Simulation summary

Formula, Space group, Case, Method, Remark, Result
clean cubic TaN(100) in a distorted geometry, -, "surface N atom (bonded to 4 Ta, and to Zr of the adsorbate; 0.2 Å above the adsorbate-free surface's top heavy atom) beside intact adsorbed Zr(NEtMe)4, adsorbed at an areal density of 0.65/nm²", r2SCAN on r2SCAN+rVV10 geometries, "the thin slab distorts; the surface is metastable, as it has a lower form", Bader charge on N in the ground state -1.68 e; Bader charge of N with the core hole (hole charge included) -1.42 e
hexagonal Re, P63/mmc, "N–vacancy complex, N coordinated by 5 Re", r2SCAN, -, Bader charge on N -1.30 e; nitrogen atomic volume V from Bader partitioning 8.7 Å^3
(101) face of alpha-cristobalite SiO2 carrying 4.9 hydroxyls per square nanometre as single silanols, -, "N atom (in C2H6GaN; bonded to 2 C and Ga; accepting an H bond from O) of the adsorbed product of the step O-Ga(NMe2)2* + H → O-Ga(NMe2)* + HNMe2 (earlier: Ga(NMe2)3 monomer binds at O-H and loses NMe2 as HNMe2), adsorbed at an areal density of 0.61/nm²", r2SCAN on r2SCAN+rVV10 geometries, the product may have lower forms, "Bader charge on N in the ground state -1.20 e; Bader charge of N with the core hole (hole charge included) -1.17 e; ground-state local spin moment of N 0.15 μB; on-site spin magnetic moment μ_s of N (XPS final state, with core hole) 0.06 μB; number of electrons gained by the adsorbate on core-hole formation from Bader analysis, which overestimates the charge transfer 0.22"
aminated m-HfO2(001) with 3.8 bridging NH2/nm² and 3.8 bridging OH/nm², -, "surface N atom (bonded to 3 H and Hf; 1.0 Å above the adsorbate-free surface's top heavy atom) beside reacted HF (split into F (on Hf) and H (on N)), adsorbed at an areal density of 0.95/nm²", r2SCAN on r2SCAN+rVV10 geometries, "the surface is metastable, as it has a lower form; other products may be lower", Bader charge on N in the ground state -1.27 e; Bader charge of N with the core hole (hole charge included) -1.33 e
"TiSi2(001) (Strukturbericht C54, clean surface)", -, "N atom (bonded to 2 C and W) of intact adsorbed W(NtBu)2(NMe2)2, adsorbed at an areal density of 0.64/nm²", r2SCAN on r2SCAN+rVV10 geometries, "the thin slab distorts; the surface is metastable, as it has a lower form; partly dissociated, with a bond stretched by over 18%; a bond of the surface opens", "Bader charge on N in the ground state -1.21 e; Bader charge of N with the core hole (hole charge included) -1.18 e; number of electrons gained by the adsorbate on core-hole formation from Bader analysis, which overestimates the charge transfer 0.71"
bare (0001) face of beta-Si3N4, -, "N atom (bonded to 2 C and Ti, and to Si of the surface; one of 3 alike) of intact adsorbed Ti(NMe2)4, adsorbed at an areal density of 0.67/nm²", r2SCAN on r2SCAN+rVV10 geometries, "the surface is metastable, as it has a lower form; at best metastable, as a reacted form is lower", "Bader charge on N in the ground state -1.45 e; Bader charge of N with the core hole (hole charge included) -1.31 e; number of electrons gained by the adsorbate on core-hole formation from Bader analysis, which overestimates the charge transfer 0.22; difference between the highest and lowest initial-state N 1s shifts of like atoms 0.23 eV"
Mo(110)/a-Al2O3/Mo(110) MIM structure with 6.2 added oxygen atoms per nm², -, added N atom (bonded to 1 Al at 1.85 Å and 3 Mo at 1.97 to 2.04 Å; 1.0 Å outside the electrode's outer plane) at N on O's site (1.0 Å outside the electrode's outer plane) in a stack, r2SCAN, "one small model of the interface; the stack has a lower, rebuilt form; includes a wider rearrangement of the stack; atoms move off their sites", Bader charge on N in the ground state -1.62 e
InP, -, "(Va_{In}–N_{P}) defect complex, charge -3, atom: N with 3 In at 2.12 Å, part of the defect", r2SCAN, -, ground-state Bader charge of N -1.22 e
tetragonal NbAl3, I4/mmm, "nitrogen diffusing interstitially, at the top of the highest barrier on the 3D diffusion pathway, 3 Al and 1 Nb neighboring N", r2SCAN, -, Bader charge on N -2.24 e; nitrogen atomic volume V from Bader partitioning 13.3 Å^3
clean GaAs(110) slab, -, "N atom (bonded to 2 C and Hf, and to Ga of the surface) of intact adsorbed HfCp(NMe2)3, adsorbed at an areal density of 0.74/nm²", r2SCAN on r2SCAN+rVV10 geometries, -, "Bader charge on N in the ground state -1.28 e; Bader charge of N with the core hole (hole charge included) -1.21 e; number of electrons gained by the adsorbate on core-hole formation from Bader analysis, which overestimates the charge transfer 0.27"
TaN(001)/a-SiO2/TaN(001) MIM structure with 4.0 added oxygen atoms per nm², -, N atom (bonded to 6 Ta at 2.19 to 2.32 Å; 3.2 Å from the defect's centre; 2.2 Å into the electrode from the electrode's outer plane) at an N vacancy (4.4 Å into the electrode from the electrode's outer plane) in a stack, r2SCAN, one small model of the interface, Bader charge on N in the ground state -1.82 e
AlN(10-10) with one NH2 on each surface Al atom and one H on each surface N atom, -, "surface N atom (bonded to 2 H and Al, and to Al of the adsorbate; donating 2 H bonds to N; 0.1 Å above the adsorbate-free surface's top heavy atom) beside intact adsorbed AlMe3, adsorbed at an areal density of 1.08/nm²", r2SCAN on r2SCAN+rVV10 geometries, -, Bader charge on N in the ground state -1.70 e; Bader charge of N with the core hole (hole charge included) -1.48 e
clean amorphous Al2O3, -, "N atom (in C4H12NSi; bonded to 2 C and Si, and to Al of the surface) of reacted SiMe3(NMe2) (split into C4H12NSi (on Al and O) and CH3 (on Al)), adsorbed at an areal density of 0.90/nm²", r2SCAN on r2SCAN+rVV10 geometries, "one small patch, and a learned potential made the glass; other products may be lower", "Bader charge on N in the ground state -1.55 e; Bader charge of N with the core hole (hole charge included) -1.34 e; number of electrons gained by the adsorbate on core-hole formation from Bader analysis, which overestimates the charge transfer 0.12"
"GaN(10-10), with one NH2 on each top Ga and one H on each top N", -, "surface N atom (bonded to 3 Ga, and to Ga of the adsorbate; 1.7 Å below the adsorbate-free surface's top heavy atom) beside the adsorbed product of the step N-GaMe2* + NH3 → N-GaMe(NH2)* + CH4 (earlier: GaMe3 binds at N-H and loses Me as CH4), coverage 1.01 per nm²", r2SCAN on r2SCAN+rVV10 geometries, the product may have lower forms, Bader charge on N in the ground state -1.61 e; Bader charge of N with the core hole (hole charge included) -1.35 e
amorphous InGaZnO4 with a surface OH density of 6.9 nm⁻², -, "N atom (bonded to 2 C and Hf, and to Ga of the surface) of intact adsorbed Hf(NEtMe)4, adsorbed at an areal density of 0.43/nm²", r2SCAN on r2SCAN+rVV10 geometries, "one small patch, and a learned potential made the glass; the surface is metastable, as it has a lower form; at best metastable, as a reacted form is lower", "Bader charge on N in the ground state -1.28 e; Bader charge of N with the core hole (hole charge included) -1.20 e; number of electrons gained by the adsorbate on core-hole formation from Bader analysis, which overestimates the charge transfer 0.23"
tetragonal WSi2, I4/mmm, "bound N–vacancy pair, with the vacancy on the Si site,, N coordinated by 1 Si and 4 W", r2SCAN, -, Bader charge on N -1.78 e; nitrogen atomic volume V from Bader partitioning 11.2 Å^3